First-principles data

1. (20-1) ordered CuGa<sub>0.5</sub>Al<sub>0.5</sub>SeS surface [C2]: DFT (r2SCAN) E<sub>surf</sub> 0.51 J m-2
2. (11-22) Ti<sub>5</sub>Sb<sub>3</sub> surface [P6<sub>3</sub>/mcm]: DFT (r2SCAN) E<sub>surf</sub> 1.12 J m-2
3. (010) CaSbF<sub>5</sub> surface [Cc]: DFT (r2SCAN) E<sub>surf</sub> 0.23 J m-2
4. (100) Ta<sub>4</sub>Os surface [I4/m]: DFT (r2SCAN) E<sub>surf</sub> 3.14 J m-2
5. (11-20) Bi<sub>3</sub>Sb surface [R3m]: r2SCAN+D4 (remark: perhaps lowered by a distortion) E<sub>surf</sub> 0.53 J m-2
6. (110) cubic ruthenium diselenide surface: r2SCAN+rVV10 E<sub>surf</sub> 1.63 J m-2
7. (01-18) palmierite-type strontium orthovanadate surface: DFT (r2SCAN) E<sub>surf</sub> 0.81 J m-2
8. Ag2CuAsO4 [P1], (112) surface: DFT (r2SCAN) (remark: may be polar) E<sub>surf</sub> 0.56 J m-2
9. (30-32) HfRhSn surface [P-62m]: DFT (r2SCAN) E<sub>surf</sub> 1.46 J m-2
10. (10-11) Hf<sub>2</sub>GeP surface [P6<sub>3</sub>/mmc]: DFT (r2SCAN) E<sub>surf</sub> 1.64 J m-2
11. (21-31) LiCa<sub>3</sub>RuO<sub>6</sub> surface [R-3c]: DFT (r2SCAN) (remark: may be polar) E<sub>surf</sub> 1.33 J m-2
12. BaPd3Cu2 [P6/mmm], (20-21) surface: DFT (PBEsol) E<sub>surf</sub> 1.33 J m-2
13. (100) Dy<sub>4</sub>RuTe surface [Pnma]: DFT (r2SCAN) E<sub>surf</sub> 0.88 J m-2
14. (001) AgGa<sub>2</sub>AsSe<sub>2</sub> surface [I-4m2]: r2SCAN+rVV10 (remark: may be polar) E<sub>surf</sub> 1.13 J m-2
15. (100) Zn<sub>2</sub>GeSe<sub>4</sub> surface [I-42m]: r2SCAN+rVV10 E<sub>surf</sub> 0.52 J m-2
16. Ba2CaPd3O6 [Fmmm], (011) surface: DFT (r2SCAN) E<sub>surf</sub> 1.10 J m-2
17. (111) tetragonal pentatantalum trisilicide surface: DFT (r2SCAN) E<sub>surf</sub> 2.78 J m-2
18. PrNi5Sn [P63/mmc], (0001) surface: DFT (r2SCAN) E<sub>surf</sub> 1.55 J m-2
19. (331) Cu<sub>2</sub>HfSn surface [Fm-3m]: DFT (r2SCAN) E<sub>surf</sub> 0.88 J m-2
20. CaNi2Si2 [I4/mmm], (102) surface, no spin: DFT (r2SCAN) E<sub>surf</sub> 1.42 J m-2
21. (10-11) KLi<sub>6</sub>TaO<sub>6</sub> surface [R-3m]: r2SCAN+rVV10 E<sub>surf</sub> 0.82 J m-2
22. (301) BiSbS<sub>3</sub> surface [Pnma]: r2SCAN+D4 E<sub>surf</sub> 0.33 J m-2
23. (310) A15 triniobium aluminide surface: DFT (r2SCAN) E<sub>surf</sub> 2.24 J m-2
24. (01-1) CaGd<sub>4</sub>O<sub>7</sub> surface [P-1]: DFT (r2SCAN) E<sub>surf</sub> 0.87 J m-2
25. (01-11) CaZn<sub>4</sub>Te<sub>5</sub> surface [P3m1]: r2SCAN+rVV10 (remark: perhaps lowered by a distortion) E<sub>surf</sub> 0.38 J m-2
26. (021) LuCrB<sub>4</sub> surface [Cmmm], spin-restricted: r2SCAN+rVV10 E<sub>surf</sub> 3.37 J m-2
27. (110) Sr<sub>2</sub>Al<sub>2</sub>O<sub>5</sub> surface [Ima2]: r2SCAN+rVV10 E<sub>surf</sub> 1.48 J m-2
28. (301) Ti<sub>3</sub>PdO surface [I4/mcm]: DFT (r2SCAN) E<sub>surf</sub> 2.05 J m-2
29. (0001) YCuPb surface [P6<sub>3</sub>mc]: DFT (r2SCAN) E<sub>surf</sub> 1.36 J m-2
30. (101) AgHg<sub>2</sub>InTe<sub>4</sub> surface [I-42m]: DFT (r2SCAN) (remark: perhaps lowered by a distortion) E<sub>surf</sub> 0.22 J m-2
31. SrBeSbH [P3m1], (01-11) surface: r2SCAN+rVV10 (remark: may be polar) E<sub>surf</sub> 0.84 J m-2
32. V3Cr3C [Fd-3m], (311) surface, no spin: DFT (r2SCAN) E<sub>surf</sub> 3.45 J m-2